Formula	System	Method	Remark	Isotropic hyperfine coupling to arsenic-75 [MHz]	⁷⁵As anisotropic HFCC (A∥ − A<sub>iso</sub>)/2 [MHz]
ZB gallium arsenide	As<sub>Ga</sub>–Sn<sub>Ga</sub> center, charge 0, spin 1/2, about Cs symmetry, nucleus: As with 4 Ga at 2.44 to 2.45 Å, 5.57 Å from the atom with the most spin, mean of 2 alike	DD-PBE0 on HSE06 geometries	the isotropic part lacks core polarization	51.2	4.14